Q: What does DFT-r2SCAN give for YSnF7 (P21/c)?
A: The electron Fröhlich parameter αe is 4.58, the e⁻ polaron binding energy is 244 meV, the m*_pol (electron) is 2.6 m_0 and the ⟨ħω_LO⟩ is 50 meV.

Task: estimate the HSE06 + spin-orbit coupling result for Cu2InAlS4 (I-42m).
Answer: S (undoped, τ ∝ 1/DOS, 900 K) -968 μV/K

Task: estimate the DFT-r2SCAN result for EuCuSeF (P4/nmm).
Answer: ΔEf -2.2 eV atom⁻¹

Q: What does r2SCAN+U give for calcite-type chromium borate (T = 600 K)?
A: The cubic anharmonicity of the forces at classical thermal amplitudes as a percentage of the harmonic term is 17, the 4ph percentage of the scattering rate of heat-carrying modes is 6 and the percent of lattice heat conduction due to interband phonon tunneling is 2.

Q: What does PBEsol + spin-orbit coupling give for B4 Hf1 Ti1 (P6/mmm, no. 191)?
A: The superconducting transition temperature for μ* = 0.10 is 0.00 K and the superconducting transition temperature for μ* = 0.16 is 0.00 K.

Q: What does DFT-r2SCAN give for V4Co5As5 (I-4) (at 600 K)?
A: The phonon frequency below which 50% of the heat is carried for a grain size of 100 nm is 94 cm⁻¹ and the phonon frequency below which 90% of the heat is carried for a grain size of 100 nm is 203 cm⁻¹.

Task: estimate the DFT-r2SCAN result for B1 Br2 K1 O3 Zn2 (R32, no. 155) (remark: signs depend on the cell's orientation).
Answer: piezoelectric coefficient e11 -0.12 C m⁻² and piezoelectric coefficient e14 0.01 C m⁻²

Q: What does r2SCAN and r2SCAN+rVV10 give for SrCaAuSb (F-43m)?
A: The maximum polar-mode LO frequency ωLO is 169 cm⁻¹.

Task: estimate the DFT-r2SCAN result for Ba2Ga2SiO7 (P21).
Answer: C46 -0.8 GPa

Q: What does r2SCAN+rVV10 give for Al1 Ba3 Sb3 (Cmce, no. 64)?
A: The √⟨u_a²⟩ of Ba at 298 K is 0.122 angstrom, the √⟨u_b²⟩ of Ba at 298 K is 0.120 angstrom, the r.m.s. amplitude of thermal vibration of Ba along the c-axis at T = 298 K is 0.117 angstrom, the √⟨u_a²⟩ of Al at 298 K is 0.109 angstrom, the √⟨u_b²⟩ of Al at 298 K is 0.106 angstrom and the r.m.s. amplitude of thermal vibration of Al along the c-axis at T = 298 K is 0.108 angstrom.

Task: estimate the DFT-r2SCAN result for Al1 F6 In1 Mg1 (P312, no. 149).
Answer: maximum squared thickness-shear coupling factor 3.1 %, maximum e31,f 0.35 C m⁻² and max. energy harvesting FoM 1.6 GPa

Q: What does DFT-r2SCAN give for Zn3CrN4 (Pmn21)?
A: The frequency of the most intense IR-active phonon is 737 cm⁻¹, the intensity of the strongest infrared line is 2783 km/mol, the combined IR intensity of all vibrational modes is 10133 km/mol and the maximum polar-mode LO frequency ωLO is 864 cm⁻¹.